N12 gives monoclinic Ga1 In1 S1 Se2 (#9) (remark: doubtful: it includes the strain energy of another functional's geometry) a mixing energy relative to In2SSe2 and Ga2SSe2 in the I41md structure of -1.814 meV/atom.